DFT results

Bi2CdTa2O9 [I4/mmm]; r²SCAN; density 9.28 g/cm³; energy above competing phases 87 meV/atom; cohesive energy 5.55 eV/atom
Hg4Sc2O5 [C2/m]; r²SCAN; density 8.86 g/cm³; cohesive energy 4.03 eV/atom